Simulation summary

MgCdZn2O4 (P3m1) was studied in LDA (remark: doubtful: it includes the strain energy of another functional's geometry), where its formation energy equals -1.91 eV/atom.
As measured, B2 Be3 O6 (phase not stated) has a formation enthalpy of -3134 kJ/mol (298 K). B2 Be3 O6 (P4_2/mnm, tetragonal) was studied in PBE (remark: doubtful: it includes the strain energy of another functional's geometry), where its formation energy equals -2.30 eV/atom.
thiospinel FeIn2S4 was studied in MS2 (remark: doubtful: it includes the strain energy of another functional's geometry), where its formation energy equals -0.53 eV/atom.
Within PET-OMat-S (machine-learned potential), Co2NiCu2Al5 (P4mm) is found to have a formation energy of -0.46 eV/atom.
Ge2 Ni3 Pt1 Si2 (Amm2, orthorhombic) was studied in r²SCAN, where its formation energy equals -0.29 eV/atom.
Within PBE, F3 Lu2 N3 Y2 (Pm, monoclinic) is found to have a formation energy of -2.54 eV/atom.
ordered In0.6Al0.4As0.4Sb0.6 (R3m, rhombohedral) was studied in revPBE+D3(BJ) (remark: doubtful: it includes the strain energy of another functional's geometry), where its formation energy equals -0.05 eV/atom.
Ti3Nb3Al2C4 (titanium niobium aluminum carbide) (P3m1, trigonal) was studied in r²SCAN, where its formation energy equals -0.82 eV/atom.